Compound, Space group, System, Functional, Remark, Result
"InGaZnO4 (amorphous, quench rate = 3 K/ps)", -, "O atom (bonded to 3 Ga; 2.72 Å from the defect) at interstitial H (charge +1; as a hydroxyl; nearest metals In at 2.3 Å, Zn at 2.4 Å, Zn at 2.4 Å, Ga at 2.7 Å and In at 2.8 Å)", r2SCAN, "not checked against measurements; a learned potential made the glass; includes a lasting rearrangement of the glass; without the cell's charged background, about 0.2 eV higher per unit of positive charge; with the core hole its sign may differ", initial-state O 1s core-level shift (CLS) from the mean O binding energy in the defect-free film 0.04 eV; initial-state O 1s core-level binding energy shift relative to the same atom in the defect-free structure -0.17 eV
silicon carbide, P63mc, "(4,3) SF on the (0001) plane, 6H polytype, Zhdanov notation read towards the Si face", PBEsol on r2SCAN geometries, -, change in electron potential energy across the fault in the direction of the cation face -0.044 eV
a free-standing (011) film of 8 cation layers cut from polar orthorhombic (Pca21) HfO2, -, "polar axis c, with 1 × (O replaced by N on the positive face and H⁺ added on the negative face) per 37 Å² cell", r2SCAN+rVV10, not checked against measurements, relative change in interlayer spacing from the bulk value for cation layers 1 and 2 (layer 1 at the positive face of the polarisation) -28.4 %; relative change in interlayer spacing from the bulk value for cation layers 2 and 3 (layer 1 at the positive face of the polarisation) 12.6 %; relative change in interlayer spacing from the bulk value for cation layers 3 and 4 (layer 1 at the positive face of the polarisation) -3.4 %; relative change in interlayer spacing from the bulk value for cation layers 4 and 5 (layer 1 at the positive face of the polarisation) 2.6 %; relative change in interlayer spacing from the bulk value for cation layers 5 and 6 (layer 1 at the positive face of the polarisation) -2.2 %; relative change in interlayer spacing from the bulk value for cation layers 6 and 7 (layer 1 at the positive face of the polarisation) 4.7 %
bare Ir(111), -, "surface Ir atom (bonded to 9 Ir, and to N of the adsorbate; 0.2 Å above the adsorbate-free surface's top heavy atom; one of 2 alike) beside intact adsorbed Ti(NMe2)4, coverage 0.98 per nm²", r2SCAN on r2SCAN+rVV10 geometries, -, ground-state Bader charge of Ir 0.01 e; atoms-in-molecules (AIM) charge on Ir with the core vacancy present and its charge counted -0.13 e
HfSiO4-covered Si(001), -, O atom (bonded to 1 Si at 1.61 Å and 1 Hf at 1.93 Å with an angle of 169°; 0.7 Å into the amorphous HfSiO4 from the interface) in a stack, HSE06 ΔSCF, atoms' shifts narrowly missed their lab check; one small model of the interface, "O 1s core-electron binding energy shift (ΔCEBE), with the a-HfSiO4 interior average set to zero -0.84 eV"
N dangling bond bonded to three Ga in the SiO2/GaN(1-100) interfacial region, -, at a depth of 0.9 Å in the GaN from interface 2, HSE06, one site in one model; this method failed its lab check on Si and SiC, "E_t − E_v (0/-1), GaN 1.46 eV; E_CBM(GaN) − ε(0/-1) 1.75 eV; E_t − E_v (0/-1), a-SiO2 2.73 eV; (0/-1) charge transition level below the CBM of amorphous SiO2 4.74 eV"
"surface reaction PH2_ads → PH_ads + H_ads on IrAl(110), Al/Ir termination", -, -, rev-vdW-DF2, not checked against measurements, Δ_rE for separately adsorbed species -0.11 eV
electron-induced dipolar dissociation of gaseous SnH(NH2) into SnH⁺ and NH2⁻, -, -, PBE0-D3(BJ)//ωB97X-D3(BJ), not checked against measurements, reaction threshold energy from thermochemistry at 0 K 9.92 eV
bare C54-TiSi2(001), -, "inhibitor layer of butanethiol (bound by BuSH → C4H9S* + H*), 1.57 nm² cell", optB88-vdW//r2SCAN+rVV10, r2SCAN+rVV10 missed its lab check on layers' densities and losses; the slab has a lower form, reaction energy per added molecule from 0 to 0.6 per nm² -2.10 eV; reaction energy per added molecule from 0.6 to 1.3 per nm² -2.16 eV; reaction energy per added molecule from 1.3 to 1.9 per nm² -2.26 eV; reaction energy per added molecule from 1.9 to 2.6 per nm² -2.02 eV; reaction energy per added molecule from 2.6 to 3.2 per nm² -1.91 eV; reaction energy per added molecule from 3.2 to 3.8 per nm² -2.03 eV
rhodium aluminide, Pm-3m, "hydrogen atoms inserted at random interstitial positions, 11.8 for every 100 atomic sites of the perfect crystal", r2SCAN on PBEsol geometries, -, density of states at the Fermi level 0.34 states/(eV atom)
α-quartz silica, P3221, "arsenic substituting for silicon next to fluorine substituting for oxygen (As_{Si}–F_{O}), net charge -2 e", r2SCAN, -, Bader atomic charge at a single O site (distance to defect centre: 3.6 Å) -1.61 e; mean Bader charge per atom for 3 O atoms lying 3.8 Å from the defect center -1.61 e; Bader atomic charge at a single O site (distance to defect centre: 4.0 Å) -1.60 e; Bader atomic charge at a single Si site (distance to defect centre: 4.1 Å) 3.22 e; Bader atomic charge at a single O site (distance to defect centre: 4.5 Å) -1.61 e; Bader atomic charge at a single O site (distance to defect centre: 4.6 Å) -1.61 e
polar orthorhombic (Pca21) Hf0.5Zr0.5O2, -, "(001) film at 0% biaxial strain, one quasi-random Hf16Zr16O64 cell", PBEsol, not checked against measurements, a lattice parameter 5.242 Å; cell parameter b 5.034 Å; unit-cell edge c 5.056 Å
"indium gallium oxide (amorphous, 1 In per 1 Ga)", -, "O atom (of a hydroxyl; neighbours Ga at 1.88 Å (which has 4 O), Ga at 2.12 Å (5 O), In at 2.39 Å (6 O); H at 0.999 Å; 1.0 Å from the defect) at interstitial H (charge +1; as a hydroxyl; nearest metals Ga at 2.3 Å, Ga at 2.3 Å, Ga at 2.5 Å, Ga at 2.9 Å and In at 3.2 Å)", LAK with a full core hole on r2SCAN geometries, such values missed their lab check; a learned potential made the glass, "oxygen K-edge absorption threshold shift ΔE relative to the same atom in the absence of the defect 1.45 eV; O K-edge XANES centroid shift (same atom, with defect minus without) 0.93 eV"
reaction Ru(EtCp)2* → Ru(cyclo[C(CHCH3)CHCHCHCH])(EtCp)* + H* on Ru(0001) precovered with 7.5 NH per nm², -, cell cross-section 1.59 nm^2, r2SCAN+rVV10//rev-vdW-DF2, the same calculation in rev-vdW-DF2 missed its lab check on clean surfaces' barriers, activation energy from the adsorbed reactant 0.98 eV
monoclinic ZrO2, P21/c, "Re on Zr's site, net spin 2 μB at charge -1 and 1 μB at charge -2, in a metastable form at charge -1", r2SCAN, one charge is never the lowest (negative U); the spin is unsure; the host also self-traps holes; such energies were too low in their lab check, vertical emission energy for radiative hole capture at charge state -2 3.11 eV
aqueous cleavage of the In-O bond of [In(OH)3-OSi(OH)3]⁻ (a cluster model of a silicate of In) by H2O2 (keeping its O-O bond), -, "with 3 extra explicit water molecules and 1 M etchant, route where the new group first attaches to the metal", ωB97M-V/C-PCM//B3LYP-D4, "this method missed its lab check; includes the metal's uptake of water; the metal may hold too few waters; forms with a further bridge, which can be much lower, were left out", "ΔG(separated reactants → reactant complex) at 25 °C -11.7 kJ mol⁻¹; G_rel of the 1st TS (forming In–O bond, 25 °C, zero at separated reactants) -8.3 kJ mol⁻¹; ΔG for forming the first intermediate, with the bond unbroken and a new non-water ligand on the metal, from the separate reactants at 25 °C -14.6 kJ mol⁻¹; Gibbs free energy of TS2 (2 H transfers) relative to the separated reactants at 25 °C 20.9 kJ mol⁻¹; Gibbs energy of the 2nd intermediate with respect to the infinitely separated reactants at 25 °C (bond retained, new group other than water coordinated to the metal) 9.9 kJ mol⁻¹; ΔG(separated reactants → In-O cleavage TS3) at 25 °C 22.9 kJ mol⁻¹"
cubic STO, Pm-3m, hafnium substituting for strontium (Hf_{Sr}), DD-RSH-CAM, "spin-orbit coupling matters here, and is left out; less sure for a partly filled d or f shell", E(+/2+) - E_VBM 3.87 eV; E_CBM - E(+/2+) 0.39 eV
"aqueous reaction Si(OH)3-NH2 + HF + CH3COOH (Si–N cleavage, silicon nitride cluster model)", -, associative route in 1 M pre-associated etchant with 3 extra explicit solvent waters, ωB97M-V/SMD//B3LYP-D4, this method missed its lab check; the change with temperature is unreliable; ωB97M-V's Si-N barriers are far below those from measured etch rates, Gibbs energy of activation at 80 °C taken as the largest increase from the reactants or any preceding minimum 12.9 kJ mol⁻¹; log10 of the reaction rate per bond in 1/s from the Eyring equation at 80 °C with the preassociated etchant complex at 1 M 11.0
pristine (100) surface of TiN, -, "N,N-dimethylaniline adsorbed, simulation cell cross-section 1.16 nm²", transition-state theory on r2SCAN+rVV10, not checked against measurements, "Arrhenius desorption activation energy of the intact molecule at 250 °C 1.34 eV; log10 of the pre-exponential for desorption of the adsorbed molecule without reaction, in s⁻¹, at 250 °C 18.6; log10 of the rate constant for non-dissociative desorption in s⁻¹ at 150 °C 2.5; log10 of the rate constant for non-dissociative desorption in s⁻¹ at 250 °C 5.6; log10 of the rate constant for non-dissociative desorption in s⁻¹ at 350 °C 7.7; log10 of the rate constant for non-dissociative desorption in s⁻¹ at 450 °C 9.1"
"MoO2Cl2 adsorbed on Ge(100)-(2×1), with one OH and one H on each dimer, and every OH on the same side of the row", -, "coverage 0.78 per nm², intact", rev-vdW-DF2//r2SCAN+rVV10, not checked against measurements, "energy of adsorption, negative when adsorption is favorable -1.04 eV"
"aqueous conversion of [GaF5]²⁻ (trigonal bipyramidal, singlet) to [GaF5(H2O)]²⁻ (octahedral, singlet)", -, any H2O consumed or released counted as liquid water, PBE0-D3(BJ)/SMD//B3LYP-D4 with no outer waters, not checked against measurements, standard Gibbs free energy change at 25 °C 17.2 kJ mol⁻¹
SiI3OC(CH3)(CHC(CH3)(O))* → acac* + SiI3* on the Si-terminated CoSi2(111) surface, -, acac: acetylacetonate, harmonic transition-state theory on rev-vdW-DF2, "this method missed its lab check on barriers; only an estimate, as no saddle converged", "log10 of the reverse rate constant in s⁻¹ at 300 °C, per site at unit coverages 0.3; log10 of the reactive sticking probability at 300 °C -0.1"
reaction SiH3Cl* → SiH3* + Cl* on Si-terminated ZrSi2(021) (axes c < a < b), -, -, RPBE//rev-vdW-DF2, DFT didn't follow the whole path, activation energy from the adsorbed reactant 0.21 eV; E_TS − E(gas-phase reactant) 0.26 eV
cubic boron arsenide, -, "nitrogen substituting for arsenic (N_{As}), charge state -1, 1 unpaired electron, off-center N, free-carrier scattering neglected, defect concentration 1×10²⁰ cm⁻³", HSE06 (partly with r2SCAN force constants) + T-matrix and Boltzmann transport, "the same calculation in r2SCAN missed its lab check on dopants that give free carriers; leaves out scattering by the defect's spin or reorientation; from a small supercell, whose images affect the defect strongly", average inverse relaxation time for phonon-defect scattering at 1.5 THz (force-constant change ΔK only) 0.38 ns⁻¹; average inverse relaxation time for phonon-defect scattering at 2 THz (force-constant change ΔK only) 1.3 ns⁻¹; average inverse relaxation time for phonon-defect scattering at 3 THz (force-constant change ΔK only) 11 ns⁻¹; average inverse relaxation time for phonon-defect scattering at 4 THz (force-constant change ΔK only) 63 ns⁻¹; average inverse relaxation time for phonon-defect scattering at 6 THz (force-constant change ΔK only) 54 ns⁻¹; average inverse relaxation time for phonon-defect scattering at 8 THz (force-constant change ΔK only) 61 ns⁻¹
L12 ZrRh3, Pm-3m, -, PBEsol, not checked against measurements, (ħω_p)² 37.5 eV²
"Al2O3(0001) (α phase, clean surface)", -, "intact adsorbed N2, adsorbed at a surface density of 0.73 × 10¹⁴ per cm²", r2SCAN on r2SCAN+rVV10 geometries, -, ΔVL on adsorption with respect to the adsorbate-free substrate -0.34 eV
zinc-blende SiGe, -, "phosphorus substituting for germanium next to a fluorine interstitial defect (P_{Ge}–F_{i}), an ordered alloy, charge 0, atom: Si with 1 F at 1.77 Å and 3 Ge at 2.41 Å, 1.8 Å from the defect", r2SCAN ΔSCF, such values missed their lab check; one k-point can split like atoms by about 0.3 eV; the frozen core may make Si's shifts 10 to 20% too large, change in silicon 2p binding energy from its perfect-crystal value 0.66 eV; initial-state contribution to the Si 2p core-level shift relative to the perfect crystal 0.51 eV; core-hole screening component of the silicon 2p XPS chemical shift vs. the defect-free crystal 0.15 eV
"O vacancy next to 2 substitutional N on 2 neighboring O sites, near the interface of amorphous HfO2 on amorphous InGaZn4O7", -, "d_int = 0.6 Å (in a-InGaZn4O7, from interface #1)", TASK, one site in one model; the defect moves or rebonds away from this site; includes a wider rearrangement of the stack; the same calculation in HSE06 missed its lab check, "E_t − E_v (+2/0), a-InGaZn4O7 1.24 eV"
amorphous SiO2 with one OH group per six Si atoms (Si36O75H6 model), -, "reaction Si-OH + H2 → Si-H + H2O of one molecule with one Si-OH bond, scissile bond 1.62 Å, one site picked for a low-lying TS, Si reaction center bound to 4 O, departing O bound to 1 H and 1 Si at 114° from the scissile bond", transition-state theory on r2SCAN+rVV10, not checked against measurements; the glass is a bond-switching model; may be several orders of magnitude too high; the highest of 2 saddles; no tunnelling or back reaction, "log₁₀ k (k in s⁻¹, from the reactant complex, 25 °C) -29.4; base-10 logarithm of the per-bond reaction rate in s⁻¹ under equilibrium with the gas phase (p = 1 bar, T = 25 °C) -31.8"
pristine (111) face of Cu2O, -, "ordered monolayer of the carboxylic acid C12H24O3 (R-COOH → RCOO* + H*, R = 11-hydroxyundecyl, H* on a surface anion), coverage 3.23 molecules nm⁻², 1 per surface cell", BEEF-vdW on rev-vdW-DF2 geometries, "this kind of calculation missed its lab check; such changes were mostly too negative; a non-stoichiometric surface may be more stable; protons moved, so the layer isn't quite the equation's product; includes a rearrangement of the surface", "ΔΦ (vacuum level shift, no band bending) -1.05 eV"
Pt(MeCp)Me3 adsorbed on bare bixbyite Y2O3(111), -, "molecular adsorbate, areal density 0.52 nm⁻²", r2SCAN+rVV10, "partly dissociated, with a bond stretched by over 18%", "total Bader charge summed over the adsorbate atoms, net of nuclear charge -0.21 e; VL shift upon adsorption -0.12 eV"
non-crystalline Si2N2O, -, "reaction Si-O + NH3 → Si-NH2 + H-O of one molecule with one Si-O bond, at one 1.63 Å bond picked for a low transition state, with the attacked Si bonded to 3 O and 1 N, and the leaving O to 2 Si at an angle of 120° to the bond, before the molecule comes", r2SCAN+rVV10, a learned potential made the glass, Bader charge on Si at the site of attack 3.19 e; net atomic charge of the leaving O from Bader analysis -1.62 e